Calculated properties

We ran PBE0-D3(BJ)//ωB97X-D3(BJ) on Cl⁺ fragment ion production via e⁻ + MoCl5 → MoCl4 + Cl⁺ + 2e⁻ in the gas phase (remark: not checked against measurements) and found that its thermochemical threshold Eth(0 K) is 14.83 eV.
When a defect pair of an In atom occupying a Hf lattice site and H in an interstitial position in monoclinic HfO2 (P21/c, No. 14) (charge 0, atom: O with 2 Hf at 2.01 to 2.03 Å and 1 In at 2.23 Å, 2.2 Å from the defect) is calculated with DFT (r2SCAN), the ground-state partial charge on oxygen from Bader analysis is -1.29 e and the change in O Bader charge relative to the perfect crystal is 0.00 e.
When an isolated [100] nanowire with a diameter of 0.96 nm, made of AlIr (Pm-3m, No. 221) (16 atoms/cell, cell formula Al8Ir8, 300 K, I ∥ wire axis) is calculated with PBEsol on rescaled r2SCAN geometries (remark: not checked against measurements), the G_ball (ΔEF = -0.2 eV) is 9.03 G₀, the G_ball (ΔEF = -0.1 eV) is 8.93 G₀, the G_ball (ΔEF = +0.1 eV) is 6.84 G₀ and the G_ball (ΔEF = +0.2 eV) is 6.84 G₀.
We ran PBEsol on HSE06 geometries on a defect pair of a C atom occupying a Si lattice site and a C atom occupying a Si lattice site in β-N4Si3 (charge -1, spin 1/2, about C1 symmetry, nucleus: C with 3 N at 1.29 to 1.47 Å, part of the defect, 3.67 Å from the atom with the most spin) (remark: this charge is never the stable one) and found that its A_iso(¹³C) is 3.80 MHz, its b(¹³C) (where A∥ = a + 2b) is 4.50 MHz and its Voronoi spin population of the atom is 0.036 electrons.
When the SiFCl + Cl⁺ dissociation channel of isolated SiFCl2⁺ is calculated with ωB97M-V//ωB97X-D3(BJ) (remark: not checked against measurements), the energy of dissociation at 0 K is 7.55 eV.
We ran DFT (r2SCAN) on an interstitial Mg atom in organosilicate glass (SiCOH) with a single methyl group per Si (net charge 0, mean of per-cell minimum-energy sites) (remark: the glass is a bond-switching model) and found that its QTAIM charge of Mg is 1.66 e and its net spin magnetization is 0 μ_B.
When SiCl4 on amorphous Al2O3 with 7.2 OH/nm² (molecular adsorbate, areal density 0.90 nm⁻²) is calculated with rev-vdW-DF2//r2SCAN+rVV10 (remark: not checked against measurements; one small patch, and a learned potential made the glass; the surface is metastable, as it has a lower form; a bond of the surface opens), the adsorption energy, defined as E(adsorbate/surface) − E(surface) − E(free adsorbate) is -0.63 eV.
We ran optB86b-vdW on a bilayer of GaSe-type In2SSe (Se-In-In-S from the bottom) on InSe midway between AbbA BaaB and AbbA CbbC stacking (sites lettered from the bottom, anions in capitals, strained to a common lattice) (remark: not checked against measurements; sensitive to the choice of valence shells) and found that its energy relative to AbbA BaaB stacking is 15.75 meV per unit cell and its vertical distance between the nearest atomic planes of adjacent layers is 3.166 Å.